Computed values

BaLaZr₃Os₂SnS (space group I4/mmm, no. 139) / DFT-r2SCAN (remark: the magnetic order is undecided) / largest atomic moment: 0.25 μB / magnetisation: 0.00 T / size of the spin polarisation at Fermi level: 0.00 % / lead of parallel spins over the best other order: -4 meV per magnetic atom